NbPd9Au2 (#139)
functional: TM
N(E) within ~0.4 eV of E_F: 0.910 states/eV per atom

YScCO (#166)
functional: SevenNet-0 (machine-learned potential)
lowest zone-center optical phonon frequency (negative if imaginary): 70.90 1/cm

NbIrCoCu (#216)
functional: WC
N(E) within ~0.2 eV of E_F: 0.361 states/eV per atom
⟨v_F⟩: 3.159 10⁵ m/s

Co6BSiGe (#174), FM spin arrangement
functional: DFT (LDA)
remark: doubtful: it includes the strain energy of another functional's geometry
heat of formation: -0.32 eV atom⁻¹

Pt7In (#225)
functional: MACE-MPA-0 (machine-learned potential)
volume per atom: 16.1 Å3/atom

Au3NbSeTe3 (R3m)
functional: vdW-DF3-opt2
calculated VBM–CBM gap: 0.80 eV

W2RuCo5 (#38), under uniaxial strain of -3% in the [010] direction
functional: r2SCAN+rVV10
N(E) within ~0.2 eV of E_F: 0.845 states/eV per atom

Cd5HgO6 (C2/m), +1.6% biaxial strain in the (001) plane
functional: DFT-PBEsol
R at 589 nm: 24.22 %
index of refraction at 589 nm: 2.763
extinction coefficient at 589 nm: 0.650
index of refraction at 193 nm: 1.765
extinction coefficient at 193 nm: 1.277

Nb4W2CoNi (R-3m), +1% biaxial strain in the (0001) plane
functional: DFT-PBEsol
net spin moment: 0.10 μB/atom

C6H12N2O8 (#2)
functional: r2SCAN+D3(BJ)
heat of formation: -0.77 eV atom⁻¹

LaAg2GeSb (#129)
functional: SCAN
remark: doubtful: it includes the strain energy of another functional's geometry
heat of formation: -0.55 eV atom⁻¹

W2TiSiC4 (#156)
functional: SCAN
N(E) within ~0.2 eV of E_F: 0.452 states/eV per atom

CsCl-type barium oxide (#221)
functional: DFT-r2SCAN
ρ: 6.970 g/cm³
lattice constant a: 3.318 Å
measured: BaO (Fm-3m): density = 5.992 g/cm³

Li2Sc2SiS6 (#9)
functional: DFT-r2SCAN
remark: doubtful
hole eff. mass (directional harmonic avg.): 1.795 mₑ

In2Ga2SeTe3 (#160)
functional: SevenNet-l3i5 (machine-learned potential)
B_0: 41 GPa

Sc2In3Ga2N7 (#107), 6 GPa
functional: DFT-HSE06
calculated lowest direct bandgap: 1.644 eV

TiW2Al2 (#127)
functional: MS-B86bl
heat of formation: -0.01 eV atom⁻¹

TlMgSbBr6 (#149), 1 GPa
functional: DFT-PBEsol
m_e*: 0.95 mₑ

LiMgCoPb (#216)
functional: AM05
volume per atom: 15.8 Å3/atom

TiTa3SSe7 (#6)
functional: rev-vdW-DF2
volume per atom: 21.9 Å3/atom

Mo5Pt3Ni2 (#8), 10 GPa
functional: DFT-r2SCAN
lattice constant a: 10.11 Å
length of lattice vector b: 2.662 Å
lattice constant c: 10.37 Å
ρ: 14.10 g/cm³
average nearest-neighbor distance: 2.605 Å
mean bond length between the Pt site and its 12 nearest neighbours: 2.710 Å

NbW3Mo (#42), ε = +3% along [010], all other strain components zero
functional: DFT-PBEsol
remark: doubtful
total energy per atom referenced to zero strain: 18.27 meV per atom

V2Nb2C3 (#12)
functional: DFT-r2SCAN
ρ: 6.872 g/cm³
average nearest-neighbor distance: 2.065 Å
lattice constant a: 9.844 Å
length of lattice vector b: 3.025 Å
lattice constant c: 5.310 Å
conventional unit-cell parameter β: 98.22 °

Ca3Al3Sn2SbO14 (#150)
functional: DFT-PBEsol
hole eff. mass (directional harmonic avg.): 3.060 mₑ